## HfSiC2 (P-4m2)
PET-MAD-S 1.6 (machine-learned potential) results
polycrystalline shear modulus in the Voigt-Reuss-Hill approximation: 61.96 GPa
Hill-averaged Young's modulus: 165.8 GPa
single-crystal elastic constant C11: 306.9 GPa
single-crystal elastic constant C12: 83.38 GPa
single-crystal elastic constant C13: 140.7 GPa
single-crystal elastic constant C33: 200.1 GPa

## Ca2PdCuP2 (P-6m2)
PET-OMAD-S (machine-learned potential) results
polycrystalline shear modulus in the Voigt-Reuss-Hill approximation: 41.83 GPa
Hill-averaged Young's modulus: 107.0 GPa
single-crystal elastic constant C11: 178.4 GPa
single-crystal elastic constant C12: 85.75 GPa
single-crystal elastic constant C13: 39.49 GPa
single-crystal elastic constant C33: 96.85 GPa

## Ni7Au2 (P-31m)
MACE-MPA-0 (machine-learned potential) results
polycrystalline shear modulus in the Voigt-Reuss-Hill approximation: 64.67 GPa
Hill-averaged Young's modulus: 172.5 GPa
single-crystal elastic constant C11: 279.2 GPa
single-crystal elastic constant C12: 138.4 GPa
single-crystal elastic constant C13: 106.0 GPa
single-crystal elastic constant C33: 296.3 GPa

## Zr3GeP (Cm), Cm order with 50% unlike pairs
PET-OMAD-S (machine-learned potential) results
polycrystalline shear modulus in the Voigt-Reuss-Hill approximation: 40.33 GPa
Hill-averaged Young's modulus: 109.0 GPa
highest zone-center phonon frequency of the computed cell: 469.4 1/cm
relative energy E_rel (reference: Cmcm ordering): 108.1 meV per atom
Voigt-Reuss-Hill Poisson ratio ν_VRH: 0.351
isotropic aggregate VP: 5.258 km s⁻¹

## ZnSiPAs (Cc)
MACE-MPA-0 (machine-learned potential) results
polycrystalline shear modulus in the Voigt-Reuss-Hill approximation: 36.82 GPa
Hill-averaged Young's modulus: 96.12 GPa
Voigt-Reuss-Hill Poisson ratio ν_VRH: 0.305
isotropic aggregate VP: 5.746 km s⁻¹
transverse wave speed cT in a polycrystalline solid: 3.043 km s⁻¹
Debye temperature ΘD from the average sound velocity: 368.1 K

## FeIn4 (Im-3m)
PET-OMat-S (machine-learned potential) results
polycrystalline shear modulus in the Voigt-Reuss-Hill approximation: 32.01 GPa
Hill-averaged Young's modulus: 82.73 GPa
single-crystal elastic constant C11: 120.4 GPa
single-crystal elastic constant C12: 39.46 GPa
single-crystal elastic constant C44: 27.33 GPa
Voigt-Reuss-Hill Poisson ratio ν_VRH: 0.292

## NbTiN (P4/nmm), on the lattice of NbCrN
MACE-MPA-0 (machine-learned potential) results
polycrystalline shear modulus in the Voigt-Reuss-Hill approximation: 137.4 GPa
Hill-averaged Young's modulus: 369.6 GPa
single-crystal elastic constant C11: 539.5 GPa
single-crystal elastic constant C12: 363.2 GPa
single-crystal elastic constant C13: 285.6 GPa
single-crystal elastic constant C33: 628.3 GPa

## Cu2CdGeTe4 (P1)
MACE-MPA-0 (machine-learned potential) results
polycrystalline shear modulus in the Voigt-Reuss-Hill approximation: 11.51 GPa
Hill-averaged Young's modulus: 31.40 GPa
highest zone-center phonon frequency of the computed cell: 191.3 1/cm
relative energy E_rel (reference: I-42m ordering): 47.27 meV per atom
Voigt-Reuss-Hill Poisson ratio ν_VRH: 0.364
isotropic aggregate VP: 3.079 km s⁻¹

## ordered In0.5Al0.5S (Cm)
PET-OMAD-S (machine-learned potential) results
polycrystalline shear modulus in the Voigt-Reuss-Hill approximation: 15.35 GPa
Hill-averaged Young's modulus: 37.95 GPa
Voigt-Reuss-Hill Poisson ratio ν_VRH: 0.236
isotropic aggregate VP: 3.495 km s⁻¹
transverse wave speed cT in a polycrystalline solid: 2.054 km s⁻¹
Debye temperature ΘD from the average sound velocity: 236.6 K

## Mg2Pt2Ga3 (C2/m)
PET-OMat-S (machine-learned potential) results
polycrystalline shear modulus in the Voigt-Reuss-Hill approximation: 38.34 GPa
Hill-averaged Young's modulus: 100.7 GPa
Voigt-Reuss-Hill Poisson ratio ν_VRH: 0.312
isotropic aggregate VP: 4.011 km s⁻¹
transverse wave speed cT in a polycrystalline solid: 2.095 km s⁻¹
Debye temperature ΘD from the average sound velocity: 268.3 K

## PbSn4Se5 (C2/m)
SevenNet-l3i5 (machine-learned potential) results
polycrystalline shear modulus in the Voigt-Reuss-Hill approximation: 21.17 GPa
Hill-averaged Young's modulus: 55.10 GPa
Voigt-Reuss-Hill Poisson ratio ν_VRH: 0.301
isotropic aggregate VP: 3.431 km s⁻¹
transverse wave speed cT in a polycrystalline solid: 1.829 km s⁻¹
Debye temperature ΘD from the average sound velocity: 199.7 K

## NaAg2VS3Se (Cm)
GGA-PBEsol results
polycrystalline shear modulus in the Voigt-Reuss-Hill approximation: 5.59 GPa
Hill-averaged Young's modulus: 15.20 GPa
Voigt-Reuss-Hill Poisson ratio ν_VRH: 0.360
isotropic aggregate VP: 2.810 km s⁻¹
transverse wave speed cT in a polycrystalline solid: 1.313 km s⁻¹